Computed values

When an O atom (bonded to 2 Ga at 1.80 to 1.82 Å) in amorphous gallium zinc oxide with an atomic Ga:Zn ratio of 5:1 (quenched sample no. 2, free of defects) is calculated with r2SCAN with semicore states (remark: such values missed their lab check; a learned potential made the glass), the ¹⁷O C_Q is 4.93 MHz.

When an O atom (bonded to 1 Ga and 3 Zn; 2.84 Å from the defect) at an O vacancy (charge +2; the missing O was bonded to 1 Ga and 3 Zn; nearest metals Zn at 2.1 Å, Zn at 2.2 Å, Zn at 2.3 Å, Ga at 2.4 Å and Zn at 3.5 Å) in amorphous gallium zinc oxide with an atomic Ga:Zn ratio of 1:5 is calculated with HSE06 on r2SCAN geometries (remark: such values missed their lab check; a learned potential made the glass; includes a lasting rearrangement of the glass), the ¹⁷O C_Q is -4.65 MHz.

We ran LAK on r2SCAN geometries on an O atom (bonded to 1 In and 2 Ga; 2.07 Å from the defect) at an O vacancy holding two H (charge +2; as one H on metal and a hydroxyl; the missing O was bonded to 1 Ga and 3 Zn; nearest metals Zn at 1.8 Å, Zn at 1.9 Å, Zn at 2.7 Å, Ga at 3.1 Å and In at 3.4 Å) in amorphous InGaZnO4 (remark: such values missed their lab check; a learned potential made the glass) and found that its ¹⁷O C_Q is 5.00 MHz.

When an O atom (bonded to 4 In; 3.33 Å from the defect) at interstitial H (charge -1; as H on metal; nearest metals In at 1.7 Å, In at 2.0 Å, In at 3.0 Å, In at 3.1 Å and In at 3.1 Å) in amorphous In2O3 is calculated with HSE06 on r2SCAN geometries (remark: such values missed their lab check; a learned potential made the glass; usually not the lowest form at this charge; includes a lasting rearrangement of the glass), the ¹⁷O C_Q is -3.78 MHz.

When an O atom (bonded to 3 Ga; 3.91 Å from the defect) at interstitial H (charge +1; as a hydroxyl; nearest metals Ga at 2.2 Å, Ga at 2.3 Å, Ga at 2.6 Å, Ga at 2.8 Å and Ga at 3.4 Å) in amorphous gallium zinc oxide with an atomic Ga:Zn ratio of 2:1 is calculated with LAK on r2SCAN geometries (remark: such values missed their lab check; a learned potential made the glass), the ¹⁷O C_Q is 5.64 MHz.

We ran HSE06 on r2SCAN geometries on an O atom (bonded to 2 In and 1 Ga; 2.76 Å from the defect) at an O vacancy holding two H (charge +2; as one H on metal and a hydroxyl; the missing O was bonded to 2 Ga and 1 Zn; nearest metals Ga at 1.8 Å, Ga at 1.9 Å, Zn at 2.1 Å, Ga at 2.5 Å and Ga at 3.7 Å) in amorphous In-Ga-Zn-O (In:Ga:Zn = 2:1:1) (remark: such values missed their lab check; a learned potential made the glass) and found that its ¹⁷O C_Q is 5.80 MHz.

When an O atom (bonded to 2 In and 1 Ga at 1.88 to 2.16 Å) in amorphous In-Ga-Zn-O (In:Ga:Zn = 3:1:1) (quenched sample no. 4, free of defects) is calculated with r2SCAN with semicore states (remark: such values missed their lab check; a learned potential made the glass), the ¹⁷O C_Q is -3.85 MHz.

We ran HSE06 on r2SCAN geometries on an O atom (bonded to 1 In and 2 Ga; 2.99 Å from the defect) at an O vacancy (charge 0; the missing O was bonded to 3 In and 1 Ga; nearest metals In at 1.3 Å, Ga at 2.0 Å, In at 2.4 Å, In at 2.5 Å and Zn at 3.1 Å) in amorphous In-Ga-Zn-O (In:Ga:Zn = 1:2:1) (remark: such values missed their lab check; a learned potential made the glass) and found that its ¹⁷O C_Q is 5.74 MHz.

When an O atom (bonded to 4 In; 3.49 Å from the defect) at an O vacancy (charge 0; the missing O was bonded to 3 In and 1 Ga; nearest metals Ga at 1.6 Å, In at 1.9 Å, In at 2.4 Å, In at 2.5 Å and In at 3.7 Å) in amorphous indium gallium oxide with an atomic In:Ga ratio of 3:1 is calculated with DFT (r2SCAN) (remark: such values missed their lab check; a learned potential made the glass), the ¹⁷O C_Q is 1.69 MHz and the quadrupolar asymmetry is 0.87.

We ran DFT (r2SCAN) on an O atom (bonded to 3 In and 1 Ga; 3.49 Å from the defect) at interstitial H (charge -1; as a hydroxyl; nearest metals In at 2.6 Å, Ga at 2.6 Å, Ga at 2.8 Å, In at 2.8 Å and In at 3.1 Å) in amorphous In-Ga-Zn-O (In:Ga:Zn = 10:1:1) (remark: such values missed their lab check; a learned potential made the glass; it may ionize in a larger cell; metals trap two of the electrons, and in HSE06 such forms are almost never as stable as charge +1; includes a lasting rearrangement of the glass) and found that its ¹⁷O C_Q is 1.88 MHz and its quadrupolar asymmetry is 0.42.

When an O atom (bonded to 3 Ga; 3.44 Å from the defect) at an O vacancy holding one H (charge -1; as H on metal; the missing O was bonded to 3 Ga; nearest metals Ga at 1.8 Å, Ga at 2.2 Å, Ga at 2.4 Å, Ga at 2.8 Å and Zn at 3.2 Å) in amorphous In-Ga-Zn-O (In:Ga:Zn = 1:4:1) is calculated with DFT (r2SCAN) (remark: such values missed their lab check; a learned potential made the glass; it may ionize in a larger cell; metals trap two of the electrons, and in HSE06 such forms are almost never as stable as charge +1), the ¹⁷O C_Q is 4.72 MHz and the quadrupolar asymmetry is 0.38.

We ran HSE06 on r2SCAN geometries on an O atom (bonded to 1 In and 2 Ga; 3.80 Å from the defect) at an O vacancy holding one H (charge -1; as H on metal; the missing O was bonded to 3 In and 1 Ga; nearest metals In at 2.0 Å, Ga at 2.1 Å, In at 2.2 Å, In at 2.4 Å and Ga at 3.2 Å) in amorphous indium gallium oxide with an atomic In:Ga ratio of 1:1 (remark: such values missed their lab check; a learned potential made the glass; it may ionize in a larger cell; metals trap two of the electrons, and in HSE06 such forms are almost never as stable as charge +1) and found that its ¹⁷O C_Q is 5.31 MHz.

When an O atom (bonded to 2 In and 1 Zn; 2.96 Å from the defect) at an O vacancy holding two H (charge 0; as two H on metals; the missing O was bonded to 2 In and 2 Zn; nearest metals In at 2.2 Å, In at 2.2 Å, Zn at 2.6 Å, Zn at 3.1 Å and In at 3.7 Å) in amorphous In-Ga-Zn-O (In:Ga:Zn = 2:1:2) is calculated with DFT (r2SCAN) (remark: such values missed their lab check; a learned potential made the glass), the ¹⁷O C_Q is 5.68 MHz and the quadrupolar asymmetry is 0.34.

When an O atom (bonded to 1 In and 3 Ga at 1.86 to 2.30 Å) in amorphous In-Ga-Zn-O (In:Ga:Zn = 1:3:2) (quenched sample no. 1, free of defects) is calculated with r2SCAN with semicore states (remark: such values missed their lab check; a learned potential made the glass; the sign means little, as η is near 1), the ¹⁷O C_Q is 2.36 MHz.

We ran DFT (r2SCAN) on an O atom (bonded to 2 Ga and 1 Zn; 3.35 Å from the defect) at an O vacancy (charge 0; the missing O was bonded to 2 In, 1 Ga and 1 Zn; nearest metals Ga at 1.6 Å, In at 1.8 Å, Zn at 2.3 Å, In at 2.7 Å and In at 3.5 Å) in amorphous In-Ga-Zn-O (In:Ga:Zn = 5:1:6) (remark: such values missed their lab check; a learned potential made the glass) and found that its ¹⁷O C_Q is 4.89 MHz and its quadrupolar asymmetry is 0.28.

We ran DFT (r2SCAN) on an O atom (bonded to 2 Ga and 2 Zn at 1.87 to 2.32 Å) in amorphous In-Ga-Zn-O (In:Ga:Zn = 1:1:4) (quenched sample no. 4, free of defects) (remark: such values missed their lab check; a learned potential made the glass; the sign means little, as η is near 1) and found that its ¹⁷O C_Q is -3.55 MHz and its quadrupolar asymmetry is 0.96.

We ran DFT (r2SCAN) on an O atom (bonded to 1 In and 3 Zn at 1.96 to 2.20 Å) in amorphous indium zinc oxide with an atomic In:Zn ratio of 1:5 (quenched sample no. 2, free of defects) (remark: such values missed their lab check; a learned potential made the glass) and found that its ¹⁷O C_Q is -1.98 MHz and its quadrupolar asymmetry is 0.59.

We ran r2SCAN with semicore states on an O atom (bonded to 4 In at 2.08 to 2.42 Å) in amorphous indium gallium oxide with an atomic In:Ga ratio of 2:1 (quenched sample no. 1, free of defects) (remark: such values missed their lab check; a learned potential made the glass) and found that its ¹⁷O C_Q is 2.92 MHz.

We ran r2SCAN with semicore states on an O atom (bonded to 2 In and 2 Zn at 1.95 to 2.19 Å) (the higher in coupling of 2 such) in amorphous In-Ga-Zn-O (In:Ga:Zn = 5:1:3) (quenched sample no. 2, free of defects) (remark: such values missed their lab check; a learned potential made the glass) and found that its ¹⁷O C_Q is -1.16 MHz.

We ran DFT (r2SCAN) on an O atom (bonded to 2 In, 1 Ga and 1 Zn at 1.88 to 2.27 Å) in amorphous In-Ga-Zn-O (In:Ga:Zn = 3:1:2) (quenched sample no. 2, free of defects) (remark: such values missed their lab check; a learned potential made the glass; the sign means little, as η is near 1) and found that its ¹⁷O C_Q is 2.11 MHz and its quadrupolar asymmetry is 0.92.

We ran DFT (r2SCAN) on an O atom (bonded to 1 In and 3 Zn; 3.97 Å from the defect) at an O vacancy (charge 0; the missing O was bonded to 4 In; nearest metals In at 1.7 Å, In at 1.8 Å, In at 2.5 Å, Zn at 2.9 Å and In at 2.9 Å) in amorphous indium zinc oxide with an atomic In:Zn ratio of 1:2 (remark: such values missed their lab check; a learned potential made the glass; includes a lasting rearrangement of the glass) and found that its ¹⁷O C_Q is -2.72 MHz and its quadrupolar asymmetry is 0.41.

When an O atom (bonded to 2 Ga and 1 Zn at 1.82 to 2.04 Å) (the higher in coupling of 2 such) in amorphous In-Ga-Zn-O (In:Ga:Zn = 1:3:6) (quenched sample no. 1, free of defects) is calculated with HSE06 on r2SCAN geometries (remark: such values missed their lab check; a learned potential made the glass), the ¹⁷O C_Q is 5.71 MHz.

We ran DFT (r2SCAN) on an O atom (bonded to 2 In and 2 Zn; 3.09 Å from the defect) at an O vacancy holding two H (charge +2; as one H on metal and a hydroxyl; the missing O was bonded to 2 In and 2 Zn; nearest metals In at 2.0 Å, Zn at 2.1 Å, In at 2.7 Å, Zn at 3.3 Å and Zn at 3.4 Å) in amorphous indium zinc oxide with an atomic In:Zn ratio of 2:1 (remark: such values missed their lab check; a learned potential made the glass) and found that its ¹⁷O C_Q is -1.85 MHz and its quadrupolar asymmetry is 0.85.

We ran LAK on r2SCAN geometries on an O atom (bonded to 1 In, 1 Ga and 1 Zn; 2.78 Å from the defect) at an O vacancy (charge +2; the missing O was bonded to 2 In and 2 Ga; nearest metals Ga at 2.3 Å, In at 2.3 Å, Ga at 2.6 Å, In at 2.6 Å and In at 3.4 Å) in amorphous In-Ga-Zn-O (In:Ga:Zn = 4:2:3) (remark: such values missed their lab check; a learned potential made the glass) and found that its ¹⁷O C_Q is 2.45 MHz.